Computed values

(-111)-oriented monoclinic ZrO2 after surface hydroxylation (4.5 × 10¹⁴ OH/cm² in bridging sites), F atom (bonded to C, and to Zr of the surface) of intact adsorbed hexafluorobutadiene, coverage 0.75 × 10¹⁴ cm⁻² by r2SCAN on r2SCAN+rVV10 geometries -> Bader charge on F in the ground state -0.66 e, final-state partial charge on F from Bader analysis, including the charge of the core hole 0.02 e, adsorbate's uptake of Bader electrons in response to core ionisation (overstates the charge transfer) 0.25
bare (001) surface of monoclinic HfO2, F atom (bonded to Mo, and to Hf of the surface; one of 2 alike) of intact adsorbed MoF6, coverage 0.95 × 10¹⁴ cm⁻² by r2SCAN on r2SCAN+rVV10 geometries (remark: the surface is metastable, as it has a lower form; partly dissociated, with a bond stretched by over 18%; at best metastable, as a reacted form is lower; a bond of the surface opens) -> Bader charge on F in the ground state -0.67 e, final-state partial charge on F from Bader analysis, including the charge of the core hole 0.00 e, adsorbate's uptake of Bader electrons in response to core ionisation (overstates the charge transfer) 0.22